DFT results

crystal & system & theory & remark & result \\
\hline
amorphous SiO2 with 4.1 OH per nm² & reaction O-H* + HfCl4 → O-HfCl3* + HCl (first ligand exchange), 1.45 nm² cell & transition-state theory on rev-vdW-DF2//r²SCAN+rVV10 & r2SCAN+rVV10 missed its lab check on barriers; one patch of a glass that a learned potential made; the products lie above the transition state; the reference surface relaxed to a lower form & log10 of the rate of crossing the barrier in s⁻¹ (from the gas at 1 Torr, per free site, 300 °C) 4.3; log10 of the rate of crossing the barrier in s⁻¹ (from the gas at 1 Torr, per free site, 400 °C) 3.7; log10 of the rate constant of crossing the barrier in s⁻¹ (from the adsorbed state, 100 °C) 6.0; log10 of the rate constant of crossing the barrier in s⁻¹ (from the adsorbed state, 200 °C) 7.4; log10 of the rate constant of crossing the barrier in s⁻¹ (from the adsorbed state, 300 °C) 8.3; log10 of the rate constant of crossing the barrier in s⁻¹ (from the adsorbed state, 400 °C) 8.9 \\
hydrogen-passivated silicon (001) 2×1 surface at +1.5% strain parallel to the surface & reaction Si2H6(g) + H* → SiH3* + SiH4(g) (exchange with a surface group; the molecule's Si atom gives one of its own H atoms to the leaving group, and takes the surface's) at a surface Si atom, 2.44 nm² supercell & transition-state theory on r²SCAN+rVV10 & not checked against measurements & log10 of the rate of crossing the barrier in s⁻¹ (from the gas at 1 Torr, per free site, 400 °C) -9.5; log10 of the rate of crossing the barrier in s⁻¹ (from the gas at 1 Torr, per free site, 600 °C) -6.7; log10 of the rate of crossing the barrier in s⁻¹ (from the gas at 1 Torr, per free site, 800 °C) -4.9; log10 of the rate of crossing the barrier in s⁻¹ (from the gas at 1 Torr, per free site, 1000 °C) -3.7; log10 of the rate constant of crossing the barrier in s⁻¹ (from the adsorbed state, 400 °C) -1.3; log10 of the rate constant of crossing the barrier in s⁻¹ (from the adsorbed state, 600 °C) 1.9 \\